{"formula": "Pb3SnS4", "sg": "P4/mmm", "xc": "HISS", "theoretical band gap [eV]": 0.36}
{"formula": "antiperovskite InMn3N", "sg": "Pm-3m, No. 221", "xc": "DFT (PBEsol)", "theoretical band gap [eV]": 0.00}
{"formula": "AgAl5Se8", "sg": "F-43m, No. 216", "xc": "HSE06 hybrid DFT", "theoretical band gap [eV]": 1.40}
{"formula": "ordered Hf0.25Zr0.75GaSb", "sg": "I4mm, No. 107", "xc": "OFR2", "theoretical band gap [eV]": 0.00}
{"formula": "MgAgInSn", "sg": "P3m1", "case": "on the lattice of MgPdInSn", "xc": "HSE06 hybrid DFT", "theoretical band gap [eV]": 0.00}
{"formula": "VFeP", "sg": "P63/mmc", "xc": "HSE12", "theoretical band gap [eV]": 0.00}
{"formula": "As2BIn4PSb2", "sg": "Cm, No. 8", "xc": "HSE12s+SOC", "theoretical band gap [eV]": 0.37}
{"formula": "AlBiBrS4Sb", "sg": "Cm, No. 8", "case": "-0.8% isotropic strain within the (001) plane", "xc": "mTASK", "theoretical band gap [eV]": 2.60}
{"formula": "Ag2InSb2Sn", "sg": "R3m, No. 160", "case": "ε_[0001] = -1.5%, uniaxial", "xc": "HSEsol", "theoretical band gap [eV]": 0.00}
{"formula": "GaIn2P3", "sg": "I-4m2, No. 119", "case": "under 8 GPa", "xc": "GW (G0W0 from r2SCAN)", "theoretical band gap [eV]": 2.06}
{"formula": "Cl4K2O2Ru", "sg": "I4/mmm, No. 139", "xc": "DD-RSH-CAM", "theoretical band gap [eV]": 5.11}
{"formula": "GeS2", "sg": "I-42d, No. 122", "case": "+1.5% isotropic strain within the (001) plane", "xc": "HISS", "theoretical band gap [eV]": 4.38, "measured": "unstrained GeS2 (phase not stated): band gap 3.4 eV"}
{"formula": "PbGeSi", "sg": "C2/m", "case": "on the lattice of SnGeSi", "xc": "HSE06 hybrid DFT", "theoretical band gap [eV]": 0.00}
{"formula": "Ba2TiGeO6", "sg": "Fm-3m", "xc": "DFT-LDA", "theoretical band gap [eV]": 2.77}
{"formula": "Al4Ru5Ta", "sg": "P4/mmm, No. 123", "xc": "HSEsol", "theoretical band gap [eV]": 0.00}
{"formula": "Ti3W4", "sg": "R3m, No. 160", "xc": "DFT (PBEsol)", "theoretical band gap [eV]": 0.00}